Simulation summary

r2SCAN meta-GGA gives monoclinic yttrium tin fluoride YSnF7 (P21/c) a C11 of 98.7 GPa, a C12 of 24.1 GPa, a C13 of 42.5 GPa, a C22 of 71.8 GPa, a C23 of 42.4 GPa and a C33 of 108 GPa.

r2SCAN meta-GGA gives triclinic yttrium orthoborate (P-1) a C44 of 38.9 GPa, a C55 of 59.0 GPa, a C66 of 70.6 GPa, a C14 of 4.0 GPa, a C15 of -55.4 GPa and a C16 of -41.2 GPa.

r2SCAN meta-GGA predicts that HfMoP (P-62m) has a C11 of 377 GPa, a C12 of 148 GPa, a C13 of 131 GPa, a C33 of 369 GPa and a C44 of 146 GPa.

r2SCAN+U predicts that triclinic vanadium oxide V7O13 (P1) has a C44 of 84.4 GPa, a C55 of 109 GPa, a C66 of 106 GPa, a C14 of 16.8 GPa, a C15 of -15.9 GPa and a C16 of 12.3 GPa.

r2SCAN meta-GGA predicts that orthorhombic Dy-Au-Al compound DyAuAl (Pnma) has a C44 of 72.4 GPa, a C55 of 41.2 GPa and a C66 of 46.4 GPa.

r2SCAN meta-GGA gives filled skutterudite Fe4P12Th a C11 of 385 GPa, a C12 of 64.6 GPa and a C44 of 145 GPa.

r2SCAN+rVV10 predicts that triclinic C16H20Co3N14O12 (P-1) has a C44 of 15.3 GPa, a C55 of 11.1 GPa, a C66 of 10.9 GPa, a C14 of -1.9 GPa, a C15 of -1.3 GPa and a C16 of 2.4 GPa.

r2SCAN meta-GGA predicts that monoclinic AuO6PtTe (C2/c) has a C11 of 268 GPa, a C12 of 139 GPa, a C13 of 80.0 GPa, a C22 of 234 GPa, a C23 of 68.8 GPa and a C33 of 119 GPa.

r2SCAN+U gives Sr4Mn3O8Cl2 (I4/mmm) a C11 of 224 GPa, a C12 of 87.8 GPa, a C13 of 36.7 GPa, a C33 of 62.5 GPa, a C44 of 48.8 GPa and a C66 of 102 GPa.

r2SCAN+U predicts that monoclinic strontium chromium titanium oxide Sr2CrTiO6 (C2/m) has a C46 of 0.7 GPa.

r2SCAN meta-GGA predicts that orthorhombic Sc-Zr-Rh compound Sc2ZrRh3 (Cmmm) has a C44 of 54.6 GPa, a C55 of 54.5 GPa and a C66 of 9.6 GPa.

r2SCAN meta-GGA gives YMgCu (P-62m) a C11 of 85.8 GPa, a C12 of 45.7 GPa, a C13 of 57.3 GPa, a C33 of 77.2 GPa and a C44 of 37.1 GPa.

r2SCAN meta-GGA predicts that Ca4Pd2Al3 (C2/m) has a C44 of 33.0 GPa, a C55 of 16.0 GPa, a C66 of 36.2 GPa, a C15 of -7.3 GPa, a C25 of -5.7 GPa and a C35 of 4.2 GPa.

r2SCAN+U gives orthorhombic F3ORbV (Pbam) a C44 of 21.4 GPa, a C55 of 18.9 GPa and a C66 of 11.8 GPa.

r2SCAN meta-GGA predicts that hexagonal hafnium platinum antimonide Hf6PtSb2 (P-62m) has a C11 of 233 GPa, a C12 of 102 GPa, a C13 of 93.2 GPa, a C33 of 198 GPa and a C44 of 87.9 GPa.

r2SCAN meta-GGA predicts that rhombohedral strontium bismuth gallium oxide Sr6Bi2Ga12O27 (R3) has a C15 of 0.1 GPa.

r2SCAN meta-GGA gives Sr2Pt4Zn3Al (P-4m2) a C11 of 143 GPa, a C12 of 58.8 GPa, a C13 of 93.8 GPa, a C33 of 150 GPa, a C44 of 33.6 GPa and a C66 of 22.8 GPa.

r2SCAN meta-GGA gives monoclinic barium iridium oxide Ba4Ir3O10 (P21/c) a C11 of 182 GPa, a C12 of 82.4 GPa, a C13 of 78.3 GPa, a C22 of 165 GPa, a C23 of 85.2 GPa and a C33 of 158 GPa.

r2SCAN+rVV10 gives orthorhombic calcium dichloride (Pnnm) a C44 of 13.5 GPa, a C55 of 10.1 GPa and a C66 of 33.5 GPa.

r2SCAN+rVV10 gives monoclinic yttrium selenide YSe3 (C2) a C46 of -4.1 GPa.

r2SCAN meta-GGA gives monoclinic P2Pd8Te (C2/m) a C46 of -4.4 GPa.

r2SCAN meta-GGA gives Ti6CrIr5 (Cmmm) a C11 of 355 GPa, a C12 of 182 GPa, a C13 of 187 GPa, a C22 of 358 GPa, a C23 of 182 GPa and a C33 of 307 GPa.

r2SCAN meta-GGA predicts that rhombohedral Au-Zn-In compound Au6Zn8In (R-3) has a C15 of -6.0 GPa.

r2SCAN+rVV10 gives AuCl2 (P-1) a C45 of 1.6 GPa, a C46 of -1.8 GPa and a C56 of -0.2 GPa.